Computed values

(010) Ca$_2$Mn$_2$P$_2$N surface in C2/m, film 3.7 angstroms in thickness / GGA-PBEsol / electron work function 3.86 eV
Hf5CN4 in C2/m, (100) surface, 18.5 Å film / r2SCAN+SOC / electron work function 3.92 eV
(110) CsCl-type uranium monoantimonide surface, film 7.8 angstroms in thickness / GGA-PBEsol / average nearest-neighbor distance 3.112 Å / geometric slab thickness excluding atomic radii 5.606 Å / shortest interatomic distance d$_{min}$ 3.033 Å
LaZnIn in P6$_3$mc, $\mathrm{Hg_{In}}$ center, 1/8 substitution / r²SCAN / energy of substitution 0.43 eV
(110) CdSbO$_2$Cl surface in P2$_1$/m, film 9.9 angstroms in thickness / GGA-PBEsol / CBM depth below vacuum 3.76 eV
Ni$_2$ZrSnO$_6$ in R3, neutral $\mathrm{V_{Sn}}$ center, supercell of 40 atoms / r2SCAN+rVV10 (remark: not the ground state) / total spin moment m$_s$ of the cell 12 μ_B / largest atomic spin magnetic moment 1.635 μ_B
(010) strontium orthogermanate surface in Fddd, film 7.8 angstroms in thickness / OFR2 (remark: doubtful: it includes the strain energy of another functional's geometry) / specific surface energy 1.09 J m⁻²
CaBi$_2$O$_6$ in P$\bar{3}$1m, $\mathrm{Y_{Ca}}$ center, 1/6 substitution / r²SCAN / lattice parameter along the a axis 5.558 Å / c-axis length 4.949 Å / avg. dopant–NN distance (6 neighbors) 2.331 Å / ΔV$_{atom}$/V$_{atom}$ -0.139 %
(11$\bar{2}$0) TiAuAl surface in P6$_3$/mmc, film 8.8 angstroms in thickness / HSE12s / theoretical E$_{gap}$ 0.00 eV
Sc$_7$CoBr$_{12}$ in R$\bar{3}$, $\mathrm{Hf_{Sc}}$ center (next to 5 Br and 1 Co), 7.14% Hf-doped / LDA / total spin moment m$_s$ of the cell 1 μ_B / largest atomic spin magnetic moment 0.372 μ_B
WPd3 in I4/mmm, (100) surface, 3.8 Å film / WC / electron work function 4.96 eV
BiSF in P3m1, two-dimensional (2D) nanosheet, 1L nanosheet / LDA / energy of cleavage 0.32 J m⁻²
BaVNiP2 in I-4m2 / GGA-PBEsol / DOS near E$_F$ (about ±0.2 eV) 0.452 states/eV per atom / electron spin polarization in an energy window around E$_F$ 49.28 % / Voigt–Reuss–Hill shear modulus 47.56 GPa / VRH-averaged elastic modulus E 119.6 GPa / C$_{11}$ 158.6 GPa / C$_{12}$ 53.51 GPa
ZrFeCo$_2$ in C2/m, neutral $\mathrm{V_{Zr}}$ center (20-fold site), 36-atom supercell, referenced to the pure elements / MACE-MPA-0 (machine-learned potential) / defect formation enthalpy ΔH$_f$ 3.52 eV
Sc2HfN3 in P-3m1, neutral Sc vacancy, 24-atom cell / HSE / DOS near E$_F$ (about ±0.4 eV) 0.092 states/eV per atom
(100) Y$_5$Bi$_4$Se surface in I4/m, film 14.5 angstroms in thickness / GGA-PBEsol / specific surface energy 0.79 J m⁻²
Ag$_3$Al$_5$ in P2/m, neutral $\mathrm{V_{Al}}$ center (next to 3 Ag and 9 Al), supercell of 32 atoms / HSE / DOS near E$_F$ (about ±0.4 eV) 0.280 states/eV per atom
Nb2Co2GaAs in I-42d / MACE-MPA-0 (machine-learned potential) / average volume per atom 15.8 A^3/atom
C15 TiCo$_2$, $\mathrm{Nb_{Ti}}$ center, 1/8 substitution / r²SCAN / DOS near E$_F$ (about ±0.4 eV) 1.334 states/eV per atom
TiHf$_2$NbO$_8$ in P1, neutral $\mathrm{V_{O}}$ center (site 4 of 4), supercell of 36 atoms / HISS / total spin moment m$_s$ of the cell 3 μ_B / largest atomic spin magnetic moment 0.751 μ_B
Na2SrSnI6 in R3, Se substituting for I (site 1 of 2), 1 in 18 / GGA-PBEsol / total spin moment m$_s$ of the cell 1 μ_B / largest atomic spin magnetic moment 0.180 μ_B
Au6CuAl2 in Fmmm, (001) surface, 12.4 Å film / GGA-PBEsol / specific surface energy 1.18 J m⁻²
SmAg2Si2 in Fmmm / GGA-PBEsol / DOS near E$_F$ (about ±0.4 eV) 1.704 states/eV per atom / largest atomic spin magnetic moment 5.549 μ_B
(10$\bar{1}$0) PtAu surface in P6$_3$/mmc, film 12.1 angstroms in thickness / r²SCAN / specific surface energy 1.08 J m⁻²
BaAu3Si in I4mm, neutral Ba interstitial, 25-atom cell, from the pure elements / HSE (remark: doubtful: it includes the strain energy of another functional's geometry) / defect formation enthalpy ΔH$_f$ 2.45 eV
CaLaAsSe in R3m / GGA-PBEsol / lowest ω$_{opt}$(Γ) (< 0 if imaginary) 108.1 cm-1
CoAlGe in P4/nmm / HSE / DOS near E$_F$ (about ±0.2 eV) 0.246 states/eV per atom / electron spin polarization in an energy window around E$_F$ 2.85 % / largest atomic spin magnetic moment 0.882 μ_B
Ir4Co5 in I4/mmm / LDA / DOS near E$_F$ (about ±0.4 eV) 1.514 states/eV per atom / electron spin polarization in an energy window around E$_F$ -0.31 % / largest atomic spin magnetic moment 0.701 μ_B
Ca$_6$PdBi$_2$, (10$\bar{1}$0)-oriented film, ≈7-Å-thick layer with the outermost Ca substituted by Y, indices in the ordered crystal's lattice basis / GGA-PBEsol / electron work function 3.21 eV
LiCa$_5$Zn$_5$Sn in Imm2 / r²SCAN (remark: doubtful: the cell and its end members may not have kept one structure) / mixing enthalpy with respect to Immm Ca$_6$Zn$_5$Sn and Immm Li$_6$Zn$_5$Sn 25.77 meV per atom
(010) Ga$_4$NP$_2$As surface in Cm, film 7.4 angstroms in thickness / r²SCAN / average nearest-neighbor distance 2.131 Å / geometric slab thickness excluding atomic radii 6.285 Å / shortest interatomic distance d$_{min}$ 1.866 Å
Zr$_3$Au$_2$Al in Fd$\bar{3}$m / r²SCAN / ΔE$_f$ -0.53 eV/atom